Compound  Space group  System  Functional  Result
MoI2F6  Fmmm  -  r²SCAN  smallest principal plasma frequency ħω_p 0.14 eV; solar absorption efficiency of a flat surface 53 %; −Re(ε)/Im(ε) at a wavelength of 633 nm 2.01; reflectivity R(λ = 633 nm) 36 %; reflectance difference between polarizations at 633 nm 94 points
Ga7Ca  Fm-3m, #225  wavelength: 633, thickness: 10  GGA-PBEsol  smallest principal plasma frequency ħω_p 8.09 eV; reflectivity R(λ = 633 nm) 88 %; −Re(ε)/Im(ε) at a wavelength of 633 nm 1.93; CIELAB lightness 95; a* 0.00; b* 1
Li2AuIn  F-43m  -  r²SCAN  smallest principal plasma frequency ħω_p 7.57 eV; solar absorption efficiency of a flat surface 17 %; −Re(ε)/Im(ε) at a wavelength of 633 nm 4.45; reflectivity R(λ = 633 nm) 90 %; light transmittance τv of a layer of thickness 10 nm under daylight illumination 61 %
Ca2Cu3ZnSi4  P-4m2  wavelength: 555, thickness: 10  GGA-PBEsol  smallest principal plasma frequency ħω_p 4.78 eV; second-highest principal plasma energy divided by the highest 1; reflectivity R(λ = 555 nm) 44 %; −Re(ε)/Im(ε) at a wavelength of 555 nm 0.00; CIELAB lightness 73; a* 2
PdCuZn2  Fm-3m  wavelength: 633, thickness: 10  GGA-PBE  smallest principal plasma frequency ħω_p 8.80 eV; reflectivity R(λ = 633 nm) 90 %; −Re(ε)/Im(ε) at a wavelength of 633 nm 5.17; CIELAB lightness 86; a* 9; b* 32
Hg3Ge  R-3m, #166  wavelength: 633, thickness: 10  GGA-PBE  smallest principal plasma frequency ħω_p 2.87 eV; reflectivity R(λ = 633 nm) 43 %; −Re(ε)/Im(ε) at a wavelength of 633 nm 1.01; CIELAB lightness 73; a* -1; b* 0.00
ordered PdIn0.5Al0.5  Fm-3m, #225  -  r²SCAN  smallest principal plasma frequency ħω_p 8.24 eV; solar absorption efficiency of a flat surface 27 %; −Re(ε)/Im(ε) at a wavelength of 633 nm 2.93; reflectivity R(λ = 633 nm) 79 %; light transmittance τv of a layer of thickness 10 nm under daylight illumination 65 %
TaO2  I4_1/amd, #141  -  r2SCAN+rVV10  smallest principal plasma frequency ħω_p 2.29 eV; solar absorption efficiency of a flat surface 35 %; −Re(ε)/Im(ε) at a wavelength of 633 nm 0.00; reflectivity R(λ = 633 nm) 69 %; light transmittance τv of a layer of thickness 10 nm under daylight illumination 73 %; reflectance difference between polarizations at 633 nm 55 points
AcGaO  P21/m  wavelength: 1064, thickness: 10  r²SCAN  smallest principal plasma frequency ħω_p 0.49 eV; second-highest principal plasma energy divided by the highest 0.81; reflectivity R(λ = 1064 nm) 41 %; −Re(ε)/Im(ε) at a wavelength of 1064 nm 0.00; CIELAB lightness 70; a* -4
TlTe2  I4/mmm, #139  wavelength: 633, thickness: 10  r2SCAN+rVV10  smallest principal plasma frequency ħω_p 0.44 eV; width of the transparency window above the lowest plasmon 0.00 eV; reflectivity R(λ = 633 nm) 72 %; −Re(ε)/Im(ε) at a wavelength of 633 nm 2.69; CIELAB lightness 87; a* -6
Hf2CaN3  P6_3/mmc, #194  wavelength: 633, thickness: 10  GGA-PBEsol  smallest principal plasma frequency ħω_p 4.37 eV; width of the transparency window above the lowest plasmon 0.59 eV; reflectivity R(λ = 633 nm) 12 %; −Re(ε)/Im(ε) at a wavelength of 633 nm 0.00; CIELAB lightness 50; a* -4
AgO  C2/m, #12  -  r2SCAN+rVV10  smallest principal plasma frequency ħω_p 1.06 eV; solar absorption efficiency of a flat surface 52 %; −Re(ε)/Im(ε) at a wavelength of 633 nm 0.31; reflectivity R(λ = 633 nm) 49 %; reflectance difference between polarizations at 633 nm 42 points
Al5Ni2Zr  I4/mmm, #139  wavelength: 633, thickness: 10  r²SCAN  smallest principal plasma frequency ħω_p 2.92 eV; second-highest principal plasma energy divided by the highest 1; reflectivity R(λ = 633 nm) 51 %; −Re(ε)/Im(ε) at a wavelength of 633 nm 0.00; CIELAB lightness 76; a* 0.00
SrI2F  P4/nmm, #129  -  r²SCAN  smallest principal plasma frequency ħω_p 0.00 eV; solar absorption efficiency of a flat surface 42 %; −Re(ε)/Im(ε) at a wavelength of 633 nm 5.56; reflectivity R(λ = 633 nm) 64 %; light transmittance τv of a layer of thickness 10 nm under daylight illumination 97 %
Y2Mo3Sn4  P21/c  wavelength: 190, thickness: 10  r²SCAN  smallest principal plasma frequency ħω_p 1.35 eV; second-highest principal plasma energy divided by the highest 0.93; reflectivity R(λ = 190 nm) 46 %; −Re(ε)/Im(ε) at a wavelength of 190 nm 0.19; CIELAB lightness 75; a* -1
IrCaN  P4/mmm, #123  -  r2SCAN+rVV10  smallest principal plasma frequency ħω_p 2.27 eV; solar absorption efficiency of a flat surface 39 %; −Re(ε)/Im(ε) at a wavelength of 633 nm 0.92; reflectivity R(λ = 633 nm) 59 %
Al2AcSi2  I4/mmm, #139  wavelength: 555, thickness: 10  GGA-PBEsol  smallest principal plasma frequency ħω_p 5.15 eV; second-highest principal plasma energy divided by the highest 0.74; reflectivity R(λ = 555 nm) 68 %; −Re(ε)/Im(ε) at a wavelength of 555 nm 0.41; CIELAB lightness 86; a* -1
Hg2ZrCl5  I4/m  -  r2SCAN+D4  smallest principal plasma frequency ħω_p 0.16 eV; −Re(ε)/Im(ε) at a wavelength of 633 nm 0.00; reflectivity R(λ = 633 nm) 14 %; solar absorption efficiency of a flat surface 76 %
RhNa2Sb  F-43m, #216  -  r²SCAN  smallest principal plasma frequency ħω_p 5.17 eV; solar absorption efficiency of a flat surface 42 %; −Re(ε)/Im(ε) at a wavelength of 633 nm 1.20; reflectivity R(λ = 633 nm) 66 %; light transmittance τv of a layer of thickness 10 nm under daylight illumination 71 %; reflectance difference between polarizations at 633 nm 0 points
Chevrel-phase Mo6NaSe8  -  wavelength: 555, thickness: 200  GGA-PBEsol  smallest principal plasma frequency ħω_p 1.19 eV; second-highest principal plasma energy divided by the highest 1; reflectivity R(λ = 555 nm) 39 %; −Re(ε)/Im(ε) at a wavelength of 555 nm 0.00; CIELAB lightness 69; a* 7
Ag4Sr3I  R-3m, #166  -  r2SCAN+rVV10  smallest principal plasma frequency ħω_p 1.19 eV; solar absorption efficiency of a flat surface 43 %; −Re(ε)/Im(ε) at a wavelength of 1550 nm 0.69; reflectivity R(λ = 1550 nm) 68 %; reflectance difference between polarizations at 1550 nm 38 points
LuIrSi  Pnma  wavelength: 633, thickness: 10  GGA-PBE  smallest principal plasma frequency ħω_p 2.07 eV; reflectivity R(λ = 633 nm) 44 %; −Re(ε)/Im(ε) at a wavelength of 633 nm 0.00; CIELAB lightness 73; a* -3; b* 3
AuPtNa4  I422, #97  wavelength: 633, thickness: 10  GGA-PBEsol  smallest principal plasma frequency ħω_p 3.80 eV; reflectivity R(λ = 633 nm) 52 %; −Re(ε)/Im(ε) at a wavelength of 633 nm 0.91; CIELAB lightness 73; a* 2; b* 8
Nb3NaS6  P-31m, #162  wavelength: 555, thickness: 200  r²SCAN  smallest principal plasma frequency ħω_p 0.22 eV; second-highest principal plasma energy divided by the highest 1; reflectivity R(λ = 555 nm) 24 %; −Re(ε)/Im(ε) at a wavelength of 555 nm 0.00; CIELAB lightness 56; a* -3
MgGeAs  Cmcm, #63  -  r²SCAN  smallest principal plasma frequency ħω_p 1.56 eV; solar absorption efficiency of a flat surface 53 %; −Re(ε)/Im(ε) at a wavelength of 555 nm 0.00; reflectivity R(λ = 555 nm) 29 %; light transmittance τv of a layer of thickness 10 nm under daylight illumination 50 %; reflectance difference between polarizations at 555 nm 22 points
Al2Cu4Ni  R-3m, #166  wavelength: 800, thickness: 10  GGA-PBEsol  smallest principal plasma frequency ħω_p 7.02 eV; second-highest principal plasma energy divided by the highest 1; reflectivity R(λ = 800 nm) 84 %; −Re(ε)/Im(ε) at a wavelength of 800 nm 2.37; CIELAB lightness 76; a* 9
ordered MgPd2Sn0.5Si0.5  R-3m, #166  -  r²SCAN  smallest principal plasma frequency ħω_p 6.29 eV; solar absorption efficiency of a flat surface 31 %; −Re(ε)/Im(ε) at a wavelength of 800 nm 3.86; reflectivity R(λ = 800 nm) 89 %; light transmittance τv of a layer of thickness 10 nm under daylight illumination 71 %; reflectance difference between polarizations at 800 nm 0 points
Ga2Cu2Ca  I4/mmm, #139  wavelength: 633, thickness: 10  GGA-PBEsol  smallest principal plasma frequency ħω_p 5.67 eV; second-highest principal plasma energy divided by the highest 1; reflectivity R(λ = 633 nm) 81 %; −Re(ε)/Im(ε) at a wavelength of 633 nm 1.72; CIELAB lightness 91; a* -4
CuBaGe  P6_3/mmc, #194  -  r2SCAN+rVV10  smallest principal plasma frequency ħω_p 2.04 eV; solar absorption efficiency of a flat surface 45 %; −Re(ε)/Im(ε) at a wavelength of 633 nm 0.50; reflectivity R(λ = 633 nm) 62 %
TaBaO3  Pm-3m, #221  -  r²SCAN  smallest principal plasma frequency ħω_p 4.84 eV; solar absorption efficiency of a flat surface 39 %; light transmittance τv of a layer of thickness 200 nm under daylight illumination 4 %
BaCu2Ga  P63/mmc  -  r2SCAN+rVV10  smallest principal plasma frequency ħω_p 2.15 eV; solar absorption efficiency of a flat surface 39 %; −Re(ε)/Im(ε) at a wavelength of 633 nm 0.40; reflectivity R(λ = 633 nm) 59 %; light transmittance τv of a layer of thickness 10 nm under daylight illumination 42 %; reflectance difference between polarizations at 633 nm 16 points
Zr3NbC2N2  R-3m  -  r²SCAN  smallest principal plasma frequency ħω_p 5.73 eV; solar absorption efficiency of a flat surface 33 %; −Re(ε)/Im(ε) at a wavelength of 800 nm 3.50; reflectivity R(λ = 800 nm) 88 %; light transmittance τv of a layer of thickness 10 nm under daylight illumination 71 %; reflectance difference between polarizations at 800 nm 4 points